Simulation summary

- clean Pt(111), MoO2Cl2 adsorbed on a full inhibitor layer of butanal (bound by butanal → C4H7O* + ½ H2; 5.4 per nm²), less one molecule per cell,, lateral cell area 1.67 nm², under 10 Pa of gas: transition-state theory on r2SCAN+rVV10 (remark: not checked against measurements; it binds more strongly between the inhibitors; rates may be too high at low temperature; the reference layer relaxed to a lower form; with estimated vibrations) log10 of the equilibrium fractional coverage by the intact molecule at 400 °C, ignoring reactions -8.5
- OH-terminated amorphous SiO<sub>2</sub> (4.1 OH nm⁻²), reaction [C8H17O3P]H* + Hf(NMe2)4 → [C8H17O3P]Hf(NMe2)3* + HNMe2 (Hf(NMe2)4 = tetrakis(dimethylamido)hafnium) at a full inhibitor layer of octylphosphonic acid (bound by OctPO3H2 + OH* → PC8H18O3* + H2O; 4.1 per nm²), less one molecule per cell,, A = 1.45 nm² per cell: ωB97M-V//r2SCAN+rVV10 (remark: not checked against measurements; a higher saddle may lie on the way; an unconfirmed saddle; one patch of a glass that a learned potential made; the reference layer relaxed to a lower form; the slab has a lower form) ΔE‡ relative to the separated reactants -0.66 eV, E<sub>a</sub> from the adsorbed state 0.31 eV
- clean Mo(110), reaction C8H10N* + H2 → PhNMe2 + H* at a full inhibitor layer of N,N-dimethylaniline (bound by PhNMe2 → C8H10N* + ½ H2; 2.0 per nm²), lateral cell area 1.54 nm², under 10 Pa of gas: transition-state theory on rev-vdW-DF2//r2SCAN+rVV10 (remark: r2SCAN+rVV10 missed its lab check on layers' densities and losses) Arrhenius parameter E<sub>a</sub> for the rate constant from the adsorbed state at 250 °C 0.50 eV, log10(k/s⁻¹) from the adsorbed state at 250 °C 4.9, log k<sub>b</sub> (base 10, backward reaction, s⁻¹) at 250 °C 5.8, Arrhenius activation energy for product desorption into the gas phase at 250 °C 2.50 eV, log10[k<sub>des</sub>(product) (s⁻¹)] at 250 °C -3.9, log10 of the reactive uptake coefficient at 250 °C -17.2
- clean W(110), reaction WF6 → WF5* + F*, lateral cell area 1.13 nm², under 10 Pa of gas: transition-state theory on rev-vdW-DF2//r2SCAN+rVV10 (remark: this method missed its lab check on sticking probabilities; a lower, reacted state exists) log10 of the net turnover frequency in s⁻¹ at 150 °C, neglecting competing reactions 4.2, log10 of the net turnover frequency in s⁻¹ at 250 °C, neglecting competing reactions 4.1, log10 of the net turnover frequency in s⁻¹ at 350 °C, neglecting competing reactions 4.1, log10 of the net turnover frequency in s⁻¹ at 450 °C, neglecting competing reactions 4.1
- amorphous TiO<sub>2</sub> (4.1 OH per nm²) after chemisorption of Mo(PhEt)2 as O-Mo(PhEt)(PhEt·H)* at O-H* sites, with no ligand released, reaction Mo(PhEt)(PhEt·H)* + H2 → MoH(PhEt)(PhEt·H)* + H* (with that H on an atom that held the fragment), lateral cell area 1.46 nm², under 10 Pa of gas: transition-state theory on HSE06-D3(BJ)//r2SCAN+rVV10 (remark: not checked against measurements; a lower path may exist; one patch of a glass that a learned potential made; the precursor's own reaction is doubtful; with estimated vibrations) log10(k/s⁻¹) from the adsorbed state at 250 °C -1.5
- bare TiN(100), reaction Ru(tmm)(CO)3 → Ru(tmm)(CO)2* + CO* (Ru(tmm)(CO)3 = tricarbonyl(trimethylenemethane)ruthenium) at a full inhibitor layer of butanoic acid (bound by nPrCOOH → C4H7O2* + ½ H2; 5.6 per nm²), 1.78 nm² cell: rev-vdW-DF2//r2SCAN+rVV10 (remark: not checked against measurements; from a constrained structure, not a true saddle; its electronic state is in doubt) E<sub>a</sub> from the adsorbed state 5.07 eV
- OH-terminated amorphous HfO<sub>2</sub> (6.7 OH nm⁻²), tetrakis(ethylmethylamido)hafnium adsorbed on a full inhibitor layer of ethanol (bound by EtOH + OH* → C2H5O* + H2O; 5.9 per nm²), A = 1.19 nm² per cell: transition-state theory on ωB97M-V//r2SCAN+rVV10 (remark: not checked against measurements; crowded by its periodic images; one patch of a glass that a learned potential made; with estimated vibrations) activation energy of non-dissociative desorption at 250 °C (Arrhenius) 0.97 eV, log10[k<sub>des</sub>,mol (s⁻¹)] at 150 °C 8.9, log10[k<sub>des</sub>,mol (s⁻¹)] at 250 °C 11.1, log10[k<sub>des</sub>,mol (s⁻¹)] at 350 °C 12.6
- clean Ru(0001), reaction [C8H20NSi]* + Hf(NMe2)4 → NMe2* + [C8H20NSi]Hf(NMe2)3* (Hf(NMe2)4 = tetrakis(dimethylamido)hafnium) at a full inhibitor layer of butyl(dimethylamino)dimethylsilane (bound by SiMe2(nBu)(NMe2) → SiC8H20N* + ½ H2; 1.9 per nm²), less one molecule per cell,, A = 1.57 nm² per cell: optB88-vdW//r2SCAN+rVV10 (remark: not checked against measurements; from a constrained structure, not a true saddle) ΔE‡ relative to the separated reactants 0.26 eV, E<sub>a</sub> from the adsorbed state 2.25 eV
- amorphous Ta2O5 with 4.7 OH per nm², carrying the product of O-H* + MoO2Br2 → O-MoO2Br* + HBr, reaction MoO2Br* + H2 → MoHO2* + HBr, 1.27 nm² cell: r2SCAN+rVV10 (remark: one patch of a glass that a learned potential made; the precursor's own reaction is doubtful; the slab has a lower form) length of the new Mo-H bond in the product 1.72 angstrom
- hydroxylated rutile SnO2(110), with 4.7 terminal OH and 4.7 bridging OH per nm², reaction O-H* + MoO2Cl2 → O-MoO2Cl* + HCl, 1.29 nm² cell: rev-vdW-DF2//r2SCAN+rVV10 (remark: r2SCAN+rVV10 missed its lab check on barriers; sensitive to the slab's thickness) E<sub>a</sub> from the adsorbed state 0.71 eV, ΔE‡ relative to the separated reactants 0.03 eV
- native oxide of molybdenum, modeled as amorphous MoO<sub>3</sub> with 4.1 OH per nm², reaction C6H11* + H2O → C6H12O + H* at a full inhibitor layer of 3-hexyne (bound by hexyne + H* → C6H11*; 2.7 per nm²), A = 1.46 nm² per cell: HSE06-D3(BJ)//r2SCAN+rVV10 (remark: r2SCAN+rVV10 missed its lab check on layers' densities and losses; one patch of a glass that a learned potential made) overall reaction energy, separated reactants to separated products 0.57 eV
- hydroxylated hexagonal La2O3(0001), with 10.0 OH per nm², reaction O-H* + Ru(dmbd)(CO)3 → O-Ru(CO)3(dmbd·H)* (Ru(dmbd)(CO)3 = tricarbonyl(2,3-dimethylbutadiene)ruthenium), 1.20 nm² cell, gas at 10 Pa: transition-state theory on HSE06-D3(BJ)//r2SCAN+rVV10 (remark: r2SCAN+rVV10 missed its lab check on sticking probabilities; a lower path may exist; other bonds change too; the product can fall back, so it assumes a further step that takes 1 s; the slab has a lower form; the surface has many forms, and lower ones may exist; with estimated vibrations) log10 of the net turnover frequency in s⁻¹ at 150 °C, neglecting competing reactions -21.3, log10 of the net turnover frequency in s⁻¹ at 250 °C, neglecting competing reactions -20.4, log10 of the net turnover frequency in s⁻¹ at 350 °C, neglecting competing reactions -19.8, log10 of the net turnover frequency in s⁻¹ at 450 °C, neglecting competing reactions -19.4
- H-passivated Si(110) with a single H bonded to every outermost Si atom, reaction Si-H* + Hf(NEtMe)4 → Si-Hf(NEtMe)3* + HNEtMe (Hf(NEtMe)4 = tetrakis(ethylmethylamido)hafnium), A = 1.25 nm² per cell: ωB97M-V//r2SCAN+rVV10 (remark: r2SCAN+rVV10 missed its lab check on barriers; a higher saddle may lie on the way) ΔE‡ relative to the separated reactants 0.09 eV
- clean Cu(111), bis(hexafluoroacetylacetonato)copper adsorbed on a full inhibitor layer of butanethiol (bound by BuSH → C4H9S* + ½ H2; 6.1 per nm²), less one molecule per cell,, lateral cell area 1.48 nm², under 10 Pa of gas: transition-state theory on r2SCAN+rVV10 (remark: not checked against measurements; the adsorbed precursor is ionized, so this holds only at about one per cell; with estimated vibrations) log10 of the equilibrium fractional coverage by the intact molecule at 250 °C, ignoring reactions -4.7
- wurtzite CoO(0001) with 5.7 bridging OH per nm² (a model of cobalt's native oxide), carrying the product of Ru(tmm)(CO)3 → C7H5O3Ru* + H* (by C-H scission, and then H2O leaves to the gas, taking the surface's OH with it), H2 adsorbed, A = 1.40 nm² per cell: r2SCAN+rVV10 (remark: the precursor's own reaction is doubtful) adsorption-induced change in cell dipole moment, positive with the positive end outward 0.33 e Å, ΔZPE for adsorption 0.06 eV, harmonic ΔS of adsorption at 250 °C and 1 bar -78 J/(mol K)
- clean (010) surface of orthorhombic NiSi (Pnma, b < a and b < c), reaction Ru(dmbd)(CO)3 → C9H9O3Ru* + H* (by C-H scission; Ru(dmbd)(CO)3 = tricarbonyl(2,3-dimethylbutadiene)ruthenium), A = 1.13 nm² per cell: rev-vdW-DF2//r2SCAN+rVV10 (remark: r2SCAN+rVV10 missed its lab check on barriers; a lower path may exist; a lower, reacted state exists; includes a rearrangement of the surface; the slab has a lower form) E<sub>a</sub> from the adsorbed state 1.31 eV
- hydroxylated wurtzite ZnO(0001), with 5.6 bridging OH per nm², reaction Hf(NMe2)4 → Hf(NMe2)3* + NMe2* (Hf(NMe2)4 = tetrakis(dimethylamido)hafnium) at a full inhibitor layer of (dimethylamino)trimethylsilane (bound by SiMe3(NMe2) + H* → SiC3H9* + C2H7N; 2.8 per nm²), 1.44 nm² cell: r2SCAN+rVV10 (remark: an unconfirmed saddle; the polar slab has an unscreened field) reacting Hf···O separation at the transition state 3.02 angstrom, reacting N···Zn separation at the transition state 2.95 angstrom, reacting Hf···N separation at the transition state 2.14 angstrom, reacting O···Zn separation at the transition state 2.36 angstrom
- GaN(0001), with OH on three in four of the top Ga atoms and H2O on the rest, reaction O-H* + Ru(tmm)(CO)3 → O-Ru(CO)3(tmm·H)* (Ru(tmm)(CO)3 = tricarbonyl(trimethylenemethane)ruthenium), 1.05 nm² cell, gas at 10 Pa: transition-state theory on HSE06-D3(BJ)//r2SCAN+rVV10 (remark: r2SCAN+rVV10 missed its lab check on sticking probabilities; other bonds change too; the polar slab has an unscreened field; the slab has a lower form; with estimated vibrations) Arrhenius parameter E<sub>a</sub> for the rate constant from the adsorbed state at 250 °C 1.26 eV, log10(k/s⁻¹) from the adsorbed state at 250 °C -0.1, base-10 logarithm of the per-site forward rate in s⁻¹ at 250 °C, assuming no reverse reaction -8.9
- a-WO<sub>3</sub> surface (4.1 OH nm⁻²) representing the native oxide of tungsten, reaction MoCl5 → MoCl4* + Cl* at a full inhibitor layer of ethanol (bound by EtOH + OH* → C2H5O* + H2O; 3.4 per nm²), A = 1.46 nm² per cell: r2SCAN+rVV10 (remark: one patch of a glass that a learned potential made) reacting Mo···O separation at the transition state 1.80 angstrom, reacting Cl···W separation at the transition state 2.38 angstrom, reacting Mo···Cl separation at the transition state 3.20 angstrom, reacting O···W separation at the transition state 2.01 angstrom
- bare WC(0001), ending in W, inhibitor layer of (dimethylamino)trimethylsilane (bound by SiMe3(NMe2) → SiC4H12N* + CH3*), 0.88 nm² cell: RPBE//r2SCAN+rVV10 (remark: r2SCAN+rVV10 missed its lab check on layers' densities and losses; another form of the layer is likelier; sensitive to the site; this form may be reached only by further steps) saturation coverage, until sites run out or further molecules gain over 1.0 eV less than the first 1.1 molecules per nm²
- OH/NH-covered β-Si<sub>3</sub>N<sub>4</sub>(0001), with 6.0 OH nm⁻² and 6.0 NH nm⁻², (benzene)(1,3-cyclohexadiene)ruthenium adsorbed, A = 1.50 nm² per cell: optB88-vdW//r2SCAN+rVV10 (remark: not checked against measurements; the slab has a lower form) adsorption energy for molecular (undissociated) adsorption, negative if favourable -0.86 eV
- Cu2O(100) with 5.6 bridging OH per nm² (a model of copper's native oxide), reaction Ru(EtCp)2 → C14H17Ru* + H* (by C-H scission, and then H2O leaves to the gas; Ru(EtCp)2 = bis(ethylcyclopentadienyl)ruthenium) at a full inhibitor layer of 3-hexyne (bound by hexyne + H* → C6H11*; 2.8 per nm²), less one molecule per cell,, 1.43 nm² cell, gas at 10 Pa: transition-state theory on r2SCAN+rVV10 (remark: not checked against measurements; with estimated vibrations) log10 of the net turnover frequency in s⁻¹ at 150 °C, neglecting competing reactions -6.9, log10 of the net turnover frequency in s⁻¹ at 250 °C, neglecting competing reactions -5.8, log10 of the net turnover frequency in s⁻¹ at 350 °C, neglecting competing reactions -5.0
- hydroxylated monoclinic ZrO2(-111), with 4.5 bridging OH per nm², carrying the product of O-H* + Ru(dmpd)2 → O-Ru(dmpd)* + Hdmpd, reaction Ru(dmpd)* + H2 → RuH* + Hdmpd, lateral cell area 1.33 nm², under 10 Pa of gas: transition-state theory on r2SCAN+rVV10 (remark: not checked against measurements; includes a rearrangement of the surface; the precursor's own reaction is doubtful; with estimated vibrations) log10 A (s⁻¹), reaction from the adsorbed state, 250 °C 13.8, log10(k/s⁻¹) from the adsorbed state at 250 °C 6.1
- Ru(0001) (bare) versus the hydroxylated monoclinic ZrO<sub>2</sub>(-111) surface (4.5 bridging OH groups per nm²), initial uptake of bis(acetylacetonato)dicarbonylruthenium with no inhibitor, P<sub>prec</sub> = 10 Pa: transition-state theory on rev-vdW-DF2//r2SCAN+rVV10 (no better than guessing on published processes) (remark: this method missed its lab check on sticking probabilities; first steps on ideal surfaces, not a film's selectivity; this approach missed its lab check on selectivity; uptake on Ru(0001) may be too high; uptake on ZrO2 may be too high) log10[uptake rate on Ru(0001) / uptake rate on ZrO<sub>2</sub>] at 250 °C 6.2